First-principles data

* P2O3F4 (pyrophosphoryl fluoride) [Pcca]: r2SCAN+rVV10 ΔE(VB1–VB2) 0.00 eV